Computed values

Calculations on Co(ClO4)2 in R-3 with r²SCAN+rVV10 yield a mean atomic spin moment of cobalt including its induced spin density of 3 Bohr magnetons. With r²SCAN+rVV10, we obtain for Cu2PdF8 in C2/m a formation energy of -1.61 eV/atom. Calculations on TlMnCl4 in Cccm with r²SCAN+U+rVV10 shifted to the HSE06 gap yield a theoretical energy difference ΔE (absorption onset minus band gap) of 0.34 eV, a lowest photon energy with direct absorption coefficient α$_{dir}$ ≥ 10 μm⁻¹ of 3.45 eV, an α$_{direct}$ at λ = 589 nm of 1.4 per μm and an ideal solar cell efficiency for a 0.5 μm thick absorber with direct absorption only of 19.6 %. Calculations on CaBiS$_{2}$F in P4/nmm, no. 129 with r²SCAN+rVV10 yield an elastic shear modulus of 28.9 GPa, an E-modulus of 75.1 GPa, a transverse contraction ratio of 0.30, a ρ$_{calc}$ of 5.20 g/cm3, a bulk modulus of elasticity of 60.9 GPa and a universal elastic anisotropy index of 2.0. Calculations on HfZr$_{2}$Se$_{6}$ in P$\bar{3}$1m, no. 162 with r²SCAN+rVV10 yield a B/G ratio of 1.43, a longitudinal speed of sound of 3.33 km/s, a shear-wave speed c$_{s}$ of 2.00 km/s, a Debye velocity of 2.21 km/s, a Debye characteristic temperature of 224 K and a κ$_{ph}$,min of 0.47 W/m·K. With r2SCAN, we obtain for Y$_{3}$Mg$_{3}$RhCuAu in P$\bar{6}$, no. 174 a real part of the dielectric constant at a wavelength of 633 nm of -8.3 and an ε$_{2}$ at 633 nm of 19. With r²SCAN+rVV10, we obtain for RbK3Zn4Br12 in R32 a size of the K NMR quadrupolar coupling C$_{Q}$ of 0.482 MHz and a highest zero-field quadrupole resonance frequency of the K nuclei of 0.265 MHz. Calculations on Cr2Ni5Ir in Pbam with r2SCAN yield a magnitude of the Cr spin magnetic moment with spin-orbit coupling of 2.51 Bohr magnetons, a magnitude of the Ni spin magnetic moment with spin-orbit coupling of 0.28 Bohr magnetons, a magnitude of the Ir spin magnetic moment with spin-orbit coupling of 0.48 Bohr magnetons and a total spin magnetic moment with spin-orbit coupling of 3.55 μB per formula unit. Calculations on Nb$_{6}$MoZn in I4/mmm, no. 139 with r2SCAN yield an ε$_{2}$^inter(3 eV) of 17 and an ε$_{2}$^inter(5 eV) of 14. Calculations on Tl$_{2}$MgSiS$_{4}$ in I$\bar{4}$2m, no. 121 with r2SCAN yield a conduction-band effective mass of 0.32 m₀. Calculations on NiAuS$_{2}$ in P6$_{3}$/mmc, no. 194 with r2SCAN yield a largest on-site spin moment (sphere-integrated) of 0.78 Bohr magnetons, a mean spin splitting ⟨ΔE$_{s}$⟩ of the filled bands (topmost 1 eV) of 0.013 eV, a mean spin splitting ⟨ΔE$_{s}$⟩ of the empty bands (lowest 1 eV) of 0.010 eV, a highest degree of spin polarisation of an electric current of 0.0 % and an energy difference E$_{non}$-AM − E$_{AM}$ between the most stable non-altermagnetic and altermagnetic orders of -4.3 meV per magnetic atom. Calculations on Sr$_{2}$C$_{3}$ in Fdd2, no. 43 with r²SCAN+SOC yield a spin-splitting energy ΔE (VB) of 0.00 meV and a conduction-band spin splitting of 0.00 meV. Calculations on MgTi$_{2}$O$_{5}$ in C2/c, no. 15 with r2SCAN yield a conduction-band effective mass of 2.80 m₀. With r2SCAN, we obtain for SrFePdAl$_{5}$ in Imm2, no. 44 a V$_{zz}$ at the Sr nucleus of 5.71 ×10²¹ V/m², a η of the EFG at Sr of 0.10, a size of the Sr NMR quadrupolar coupling C$_{Q}$ of 42.1 MHz, a highest zero-field quadrupole resonance frequency of the Sr nuclei of 7.02 MHz, a V$_{zz}$ at the Fe nucleus of 2.57 ×10²¹ V/m² and a η of the EFG at Fe of 0.64. Calculations on Ti4CuZn3 in P4/mmm with r2SCAN yield an average QTAIM atomic volume of Ti of 12.0 Å^3, an average QTAIM atomic volume of Cu of 18.0 Å^3 and an average QTAIM atomic volume of Zn of 18.2 Å^3. Calculations on Sc$_{2}$VRh$_{5}$B$_{2}$ in P4/mbm, no. 127 with r2SCAN yield a formation energy of -0.82 eV/atom. With r2SCAN, we obtain for Cu$_{2}$MgSiSeS$_{3}$ in Cm, no. 8 a conduction-band effective mass along b of 0.25 m₀, an electron effective mass at 19° from the a axis of 0.27 m₀ and an electron effective mass at 19° from the normal to the ab plane of 0.31 m₀. With r2SCAN, we obtain for Y2In3Si2 in C2/m an elastic shear modulus of 44.0 GPa, an E-modulus of 110 GPa, a transverse contraction ratio of 0.25, a ρ$_{calc}$ of 6.15 g/cm3, a bulk modulus of elasticity of 71.9 GPa and a universal elastic anisotropy index of 0.35. Calculations on RbKFeO$_{3}$ in P$\bar{1}$, no. 2 with r²SCAN+U shifted to the HSE06 gap yield a 589 nm refractive index along an indicatrix axis inclined at 40° to b of 1.85, a principal index of refraction at λ = 589 nm with vibration direction 54° from c of 2.17 and a n(589 nm) at 21° from the a axis of 2.38. With r²SCAN+rVV10, we obtain for Ba$_{2}$Pd$_{3}$AuBi$_{4}$ in P$\bar{4}$m2, no. 115 an average QTAIM atomic volume of Ba of 27.3 Å^3, an average QTAIM atomic volume of Pd of 23.6 Å^3, an average QTAIM atomic volume of Au of 26.1 Å^3 and an average QTAIM atomic volume of Bi of 28.5 Å^3. Calculations on MnNi$_{12}$Sn$_{3}$ in P4/mmm, no. 123 with r2SCAN yield an atomic volume of 12.2 Å³ per atom. Calculations on La$_{2}$MgRu in Cmcm, no. 63 with r²SCAN+rVV10 yield a reflectance at 450 nm of 51 %, a reflectance at 550 nm of 56 %, a reflectance at 633 nm of 55 % and a reflectance at 650 nm of 54 %. Calculations on ordered Hf$_{1.5}$Zr$_{0.5}$CSe in P3m1, no. 156 with r2SCAN yield a Hf 5d orbital occupancy per atom of 3.0, a Zr 4d orbital occupancy per atom of 3.0, a centre of gravity of the occupied Zr 4d states with respect to the Fermi energy of -3.50 eV, a C 2p orbital occupancy per atom of 3.4, a centre of gravity of the occupied C 2p states with respect to the Fermi energy of -3.93 eV and a Se 4p orbital occupancy per atom of 4.5. With HSE06, we obtain for Ca$_{3}$As$_{2}$ in R$\bar{3}$c, no. 167 a theoretical smallest direct band-gap energy E$_{g}$,dir of 1.89 eV and a bandgap calculated with spin–orbit coupling (SOC) of 1.87 eV. With r2SCAN, we obtain for ScCrRh$_{4}$Al$_{2}$ in P4/mmm, no. 123 a minimum Cr–Rh interatomic distance of 2.61 Å, a minimum Rh–Al interatomic distance of 2.61 Å and a minimum Sc–Rh interatomic distance of 2.67 Å. With r2SCAN, we obtain for Fe$_{2}$Rh$_{5}$Ir$_{2}$ in P$\bar{1}$, no. 2 a resistivity × MFP, worst axis of 14.3 ×10⁻¹⁶ Ω m². With r²SCAN shifted to the HSE06 gap, we obtain for Cd2PaPuO8 in Cmmm a long-wavelength index of refraction of 2.25, a clamped-ion dielectric permittivity ε(∞) of 5.08, an index of refraction at 589 nm of 2.40, a birefringence Δn at long wavelengths of 0.290, a birefringence (λ = 589 nm) of 0.356 and a lowest photon energy with direct absorption coefficient α$_{dir}$ ≥ 1 μm⁻¹ of 2.76 eV. Calculations on Mg$_{6}$IrPd$_{5}$ in Cmmm, no. 65 with r2SCAN yield a plasma frequency ω$_{p}$ of 5.44 eV, an rms band velocity at the Fermi level of 7.60 ×10⁵ m/s, a ρ$_{0λ}$ product of 14.3 ×10⁻¹⁶ Ω m², a min. plasma freq. of 4.99 eV, a highest plasma frequency ω$_{p}$ in any direction of 5.74 eV and a ρ$_{0λ}$ along the best axis of 13.1 ×10⁻¹⁶ Ω m². With r2SCAN, we obtain for Ca3Ag8Sn in R3m a plasma frequency ω$_{p}$ of 3.10 eV, an rms band velocity at the Fermi level of 5.20 ×10⁵ m/s, a ρ$_{0λ}$ product of 27.9 ×10⁻¹⁶ Ω m², a min. plasma freq. of 2.96 eV, a highest plasma frequency ω$_{p}$ in any direction of 3.36 eV and a ρ$_{0λ}$ along the best axis of 24.4 ×10⁻¹⁶ Ω m². Calculations on Ni$_{2}$Rh$_{5}$Pt in I4/mmm, no. 139 with r2SCAN yield a Ni-3d N(E$_{F}$) per eV per Ni atom of 0.77, a Rh-4d N(E$_{F}$) per eV per Rh atom of 1.01 and a Pt-5d N(E$_{F}$) per eV per Pt atom of 0.62. Calculations on Zr$_{6}$Sb$_{2}$N in C2/m, no. 12 with r2SCAN yield an atomic volume of 20.4 Å³ per atom. With r2SCAN, we obtain for BaYMg$_{2}$Au$_{4}$ in R$\bar{3}$m, no. 166 an ε$_{2}$^inter(0.5 eV) of 81, an ε$_{2}$^inter(0.75 eV) of 39, an ε$_{2}$^inter(1 eV) of 25, an ε$_{2}$^inter(1.25 eV) of 18, an ε$_{2}$^inter(1.5 eV) of 12 and an ε$_{2}$^inter(2 eV) of 11.